Calculated properties

When the loss of one H atom from adsorbed NHN to the Ru(0001) surface, leaving N$_{2}$* and H* is calculated with optB88-vdW//rev-vdW-DF2 (remark: the same calculation in rev-vdW-DF2 missed its lab check), the reaction barrier measured from the adsorbed reactant is 0.93 eV.

We ran rev-vdW-DF2 on the reaction Ti(CH2)(CH3)* → Ti(CH3)* + CH2* on N/Ti-terminated TiN(100) (remark: this method missed its lab check) and found that its reaction barrier measured from the adsorbed reactant is 1.95 eV.

We ran rev-vdW-DF2 on the reaction Al(CH3)2* → Al(CH3)* + CH3* on Al/Ni-terminated NiAl(110) precovered with 6.4 CH per nm² (slab cell with a surface area of 0.94 nm²) (remark: this method missed its lab check on clean surfaces' barriers; the layer has a lower arrangement that the search missed) and found that its reaction barrier measured from the adsorbed reactant is 0.46 eV and its ΔE$_{a}$,app (covered − clean), with gas-phase reference states is -0.19 eV.

We ran RPBE//rev-vdW-DF2 on the reaction iPr-dad* → 2 CH3CH(CH3)NCH* on Si-terminated CoSi2(111) (iPr-dad: 1,4-diisopropyl-1,4-diazabutadiene) and found that its reaction barrier measured from the adsorbed reactant is 0.78 eV and its E$_{a}$,app (from the gas-phase reactant) is 0.52 eV.